Simulation summary

Crystal; Functional; Shortest bond from adsorbate C to surface Rh [Å]; Shortest bond from adsorbate O to surface Rh [Å]; Shortest bond from adsorbate Si to surface Rh [Å]; Longest C-C bond length within the adsorbate [Å]; Longest C-O bond length within the adsorbate [Å]; O-Si bond length within the adsorbate [Å]
SiOC(CH3)(CHC(CH3)(O)) adsorbed on the Rh (111) facet; rev-vdW-DF2; 2.18; 2.06; 2.26; 1.51; 1.42; 1.69